Crystal & System & Functional & Adsorbate net charge from Bader charge analysis [e] & Work-function difference between the surface with and without the adsorbate, one adsorbate per 1.64 nm² [eV] & Highest harmonic wavenumber of the adsorbate [cm-1] \\
\hline
NiH(tmeda)Cl adsorbed on Al/Ni-terminated NiAl(110) & tmeda: tetramethylethylenediamine & rev-vdW-DF2 & -0.69 & -1.13 & 3055 \\